compound & symmetry & method & volume [Å³ per atom] \\
\hline
RbNbSe$_{3}$ & Cmc2$_{1}$ & SevenNet-l3i5 (machine-learned potential) & 30.3 \\